First-principles data

When Y4CoCu3 (P4/mmm) is calculated with r2SCAN (remark: metallic, and in good metals electrons carry most of the heat), the bulk/shear modulus ratio is 1.93, the P-wave velocity VP is 4.50 km/s, the transverse speed of sound is 2.49 km/s, the Debye velocity is 2.78 km/s, the TD is 302 K and the lower limit of lattice thermal conductivity is 0.70 W/m-K.
We ran r2SCAN+rVV10 on tetragonal ordered Ba0.5Sr0.5Te2 (P4/nbm) and found that its bulk/shear modulus ratio is 1.72, its P-wave velocity VP is 3.35 km/s, its transverse speed of sound is 1.91 km/s, its Debye velocity is 2.13 km/s, its TD is 191 K and its lower limit of lattice thermal conductivity is 0.36 W/m-K.